DFT results

[r2SCAN] Sm2As4O9 (space group P-1), element: As: average As 3d5/2 screening shift = 1.69 eV
[r2SCAN+rVV10] HgSn4S8(0001) surface (space group R-3m): surface energy σ = 0.1 J m-2
[r2SCAN+rVV10] La3Ga4Ge4 (space group Immm): average volume per atom = 22 A^3/atom
[r2SCAN] LuScTa2O8 (space group P2): total magnetic moment per atom = 0.0 Bohr magnetons per atom